First-principles data

crystal	symmetry	system	theory	remark	result
TiN (titanium mononitride)	#225	solute Sn atoms, rich limits from the elemental reference phases or the onset of spontaneous vacancy formation, neglecting secondary compound phases	optB86b-vdW on r²SCAN geometries	the same calculation in r2SCAN missed its lab check	equilibrium activation energy of diffusion by N vacancies, from its most stable site (Ti-rich) 5.18 eV; equilibrium activation energy of diffusion by N vacancies, from its most stable site (N-rich) 12.73 eV
TaN	P-6m2	dissolved Sb, rich limits set by the pure elements or spontaneous vacancies, ignoring other compounds	PBEsol on r²SCAN geometries	the same calculation in r2SCAN missed its lab check; this route is in doubt	equilibrium activation energy of diffusion by N vacancies, from its most stable site (Ta-rich) 9.18 eV; equilibrium activation energy of diffusion by N vacancies, from its most stable site (N-rich) 17.19 eV